## ZnSnO3 (Pnc2), (010) surface, 7.8 Å film
r2SCAN results
surface energy: 1.30 J/m²

## Hf2NiCu3Al2 (P3m1), (11-20) surface, 6.2 Å film
MACE-MPA-0 (machine-learned potential) results
surface energy: 1.64 J/m²

## CoCu2Al4 (C2/m), (001) surface, 8.0 Å film
LDA results
remark: doubtful: it includes the strain energy of another functional's geometry
surface energy: 1.16 J/m²

## Zn3HfMg2 (#123), (101) surface plane, thickness t = 12.0 Å
r2SCAN+D3(BJ)-ATM+SOC results
remark: doubtful: it includes the strain energy of another functional's geometry
surface energy: 1.54 J/m²

## IrLa2Ca (#166), (11-20) surface plane, thickness t = 8.3 Å
HSE12+SOC results
remark: doubtful: it includes the strain energy of another functional's geometry
surface energy: 0.81 J/m²

## Pt3V2 (#139), (110) surface plane, thickness t = 5.7 Å
HSEsol results
remark: doubtful: it includes the strain energy of another functional's geometry
surface energy: 3.00 J/m²

## trigonal bismuth(III) fluoride, (0001) surface plane, thickness t = 3.6 Å
r2SCAN results
surface energy: 0.42 J/m²

## ordered TiIn0.5Ga0.5 (#123), (110) surface plane, thickness t = 8.1 Å
HSE06 results
remark: doubtful: it includes the strain energy of another functional's geometry
surface energy: 1.57 J/m²

## Nb4TiGe3 (#140), (101) surface plane, thickness t = 4.5 Å
PET-OMAD-S (machine-learned potential) results
surface energy: 1.96 J/m²

## AlZn2Sc2 (#127), (100) surface plane, thickness t = 10.1 Å
SG4 results
remark: doubtful: it includes the strain energy of another functional's geometry
surface energy: 1.62 J/m²

## GaMg2 (#194), (0001) surface plane, thickness t = 21.6 Å
HSE06 results
remark: doubtful: it includes the strain energy of another functional's geometry
surface energy: 0.57 J/m²

## Sn6Au3Pd (#14), (001) surface plane, thickness t = 4.8 Å
MACE-MPA-0 (machine-learned potential) results
surface energy: 0.43 J/m²

## GaCoMo (#216), (110) surface plane, thickness t = 9.8 Å
r2SCAN results
surface energy: 2.71 J/m²

## Sn2InPdBa (#107), (100) surface plane, thickness t = 4.8 Å
HSE06 results
remark: doubtful: it includes the strain energy of another functional's geometry
surface energy: 0.66 J/m²

## silver monochloride (#136), (100) surface plane, thickness t = 7.1 Å
HSE12 results
remark: doubtful: it includes the strain energy of another functional's geometry
surface energy: 0.10 J/m²

## CuSrO6I (#149), (11-20) surface plane, thickness t = 7.7 Å
SevenNet-l3i5 (machine-learned potential) results
surface energy: 0.80 J/m²

## Al4AgNi3 (#160), (11-20) surface plane, thickness t = 4.1 Å
SevenNet-0 (machine-learned potential) results
remark: doubtful: the cells may differ in a second way, such as a distortion that only some of them made, so their differences needn't come from the stated change
surface energy: 1.17 J/m²

## CuYSe2 (#156), (11-20) surface plane, thickness t = 8.1 Å
HSE06 results
surface energy: 0.56 J/m²

## AlCuGe (#216), (110) surface plane, thickness t = 8.1 Å
PBEsol results
surface energy: 1.07 J/m²

## Cd4MgSe2Te3 (#160), (11-20) surface plane, thickness t = 8.9 Å
PBEsol results
surface energy: 0.28 J/m²

## Ag3CaSr2 (#164), (10-10) surface plane, thickness t = 13.9 Å
r2SCAN+SOC results
remark: doubtful: it includes the strain energy of another functional's geometry
surface energy: 0.64 J/m²

## YbPtGe (Pnma), (010) surface, 4.4 Å film
HSE06 results
remark: doubtful: it includes the strain energy of another functional's geometry
surface energy: 1.01 J/m²

## Ir5V (#65), (010) surface plane, thickness t = 11.4 Å
r2SCAN results
surface energy: 2.87 J/m²

## KAuCl2 (C2/m), (100) surface, 4.1 Å film
PBEsol results
surface energy: 0.07 J/m²